First-principles data

With r²SCAN, we obtain for the recoil ejection of H from the surface of hydroxylated m-HfO$_{2}$(001) (7.6 bridging OH nm⁻²) (H knocked outward at 0° to the surface normal, no atom higher, 1 H-O bond to the substrate, 1.06 nm² supercell at 0 K) (remark: not checked against measurements) a frozen-atom removal energy (to take neutral H far away with every atom frozen) of 5.12 eV. With RPBE on r²SCAN geometries, we obtain for the recoil ejection of O from the surface of restructured form of amorphous Al$_{2}$O$_{3}$ with F (PKA: O with 3 O–Al bonds to the surface, depth from topmost atom: 1.41 Å, direction: outward normal, cell: 1.11 nm², temperature: 0 K) (remark: not checked against measurements; a learned potential made the glass) a frozen-atom removal energy (to take neutral O far away with every atom frozen) of 9.15 eV.